Simulation summary

| compound | space group | method | result |
|---|---|---|---|
| SnSb2Te4 | Cmcm | r2SCAN+rVV10 | negative of the ratio of the real to the imaginary part of the permittivity at 633 nm 0.08; fraction of incident sunlight absorbed by an opaque specimen 35 %; T_lum (film thickness 10 nm) 12 %; hyperbolic bandwidth 0.00 eV; average interband ε₂ between 800 and 2500 nm 39 |
| BiIn₄Te₂ | I4₁/amd, No. 141 | r2SCAN+rVV10 | lightness (L*) 80; color coordinate a* -2; yellowness (b*) 3; C* value in CIELAB color space 4 |
| Co₆TiP₄ | P6̄m2, No. 187 | r²SCAN | Co–P nearest-neighbor distance 2.14 angstrom; Ti–P nearest-neighbor distance 2.67 angstrom |
| TcAcNa₂N₄ | Pmn2₁, No. 31 | r²SCAN | hole effective mass along the c axis 3.0 m_e; a-axis hole mass mh,a 3.4 m_e; hole effective mass along the b axis 5.4 m_e |
| BeHg₃Te₄ | I4̄2m, No. 121 | r2SCAN+rVV10 | ab-plane effective electron mass 0.049 m_e; electron effective mass along [001] 0.065 m_e |
| Ga₄Ru₃Sc | Pmma, No. 51 | r²SCAN | average Bader volume of Sc 10.4 Å^3; average Bader volume of Ru 18.0 Å^3; average Bader volume of Ga 13.1 Å^3 |
| C₈H₁₂MnN₁₀O₂ | Cc, No. 9 | r2SCAN+rVV10 | me* along b 21 m_e; me* (2° from [101̄]) 29 m_e; me* (9° from [101]) 43 m_e |
| CdHgAgY | F4̄3m, No. 216 | r²SCAN | DOS at EF with SOC 0.42 per eV per atom |
| MnLiNaO₃ | C2/m, No. 12 | r2SCAN+U | valence-band effective DOS at 300 K 3.4e+20 cm^-3; separation of the two highest valence bands in the VBM spin channel 0.13 eV; E_VBM − E_VBM(opposite spin) 0.36 eV |
| SnCdCu₂Te₂S₂ | Fmm2, No. 42 | r2SCAN+rVV10 | elastic constant C11 96.7 GPa; elastic constant C12 30.8 GPa; elastic constant C13 52.7 GPa; elastic constant C22 104 GPa; elastic constant C23 49.3 GPa; elastic constant C33 79.5 GPa |
| Ga₃Pt₄NiY₂ | P4̄m2, No. 115 | r²SCAN | hyperbolic bandwidth 0.00 eV; average interband ε₂ between 800 and 2500 nm 41 |
| RuLa₃C₃ | Cmcm, No. 63 | r²SCAN | ε2^inter(3 eV) 12; ε2^inter(5 eV) 7.8 |
| ZrFeKS₃ | Cmcm, No. 63 | r²SCAN | main component Vzz of the EFG tensor at K -0.99 ×10²¹ V/m²; K quadrupolar asymmetry parameter ηQ 0.70; magnitude of the K quadrupole coupling constant 1.45 MHz; highest zero-field quadrupole resonance frequency of the K nuclei 0.780 MHz; main component Vzz of the EFG tensor at Fe 3.71 ×10²¹ V/m²; Fe quadrupolar asymmetry parameter ηQ 0.21 |
| Bi₂TmTl₃Se₆ | C2/m, No. 12 | r2SCAN+rVV10 | number of 6s electrons per thallium atom in filled states 1.9; thallium 6s band centre (filled states only, valence band top at zero) -4.74 eV; number of 6p electrons per thallium atom in filled states 1.0; number of 5d electrons per thulium atom in filled states 1.8; number of 6s electrons per bismuth atom in filled states 2.0; bismuth 6s band centre (filled states only, valence band top at zero) -10.44 eV |
| Hf3TaRh2 | P4/mmm | r²SCAN | λ_dip (reflectance) 420 nm; reflectivity at the bottom of the spectral dip 41 % |
| Cu8In3Sn | R3m | r²SCAN | ε2^inter(0.5 eV) 65; ε2^inter(0.75 eV) 67; ε2^inter(1 eV) 82; ε2^inter(1.25 eV) 73; ε2^inter(1.5 eV) 38; ε2^inter(2 eV) 22 |
| Sc3NiIr2Sn3 | P-62m | r²SCAN | product of resistivity and electron mean free path along the least favourable axis 57.0 ×10⁻¹⁶ Ω m² |
| Ga₂AgSr₂ | Amm2, No. 38 | r²SCAN | unscreened Drude ħω_p 4.42 eV; unscreened plasma energy (minimum over polarisation directions) 2.87 eV; lowest plasmon frequency 10.79 eV; negative of the ratio of the real to the imaginary part of the permittivity at 633 nm 0.68; fraction of incident sunlight absorbed by an opaque specimen 38 %; T_lum (film thickness 10 nm) 45 % |
| Ni₄Si | I4/m, No. 87 | r²SCAN | product of resistivity and electron mean free path along the least favourable axis 8.84 ×10⁻¹⁶ Ω m² |
| TlAg2ScF6 | R-3 | r²SCAN | volume 17 Å^3/atom |
| Ra2CaOsO6 | Fm-3m | r²SCAN | DOS at EF with SOC 0.41 per eV per atom |
| Ti₁₀Sb₇ | P3̄1m, No. 162 | r²SCAN | heat of formation -0.6 eV/atom |
| Al₂Ba₃P₄ | C2/c, No. 15 | r2SCAN+rVV10 shifted to the HSE06 gap | calculated excess of the optical onset over the energy gap 0.33 eV; direct optical absorption onset E_onset at 10 μm⁻¹ 2.45 eV; 589 nm absorption coefficient due to k-conserving transitions 1.1 per μm; ideal PCE at 0.5 μm absorber thickness (direct transitions only) 19.0 % |
| FeRh₂Si | I4/mmm, No. 139 | r²SCAN | absorption cross section per particle volume (C_abs/V) for a small sphere immersed in water, 400 to 700 nm 10 μm²/μm³; absorption cross section per particle volume (C_abs/V) for a small sphere immersed in water, 700 to 1350 nm 5.6 μm²/μm³ |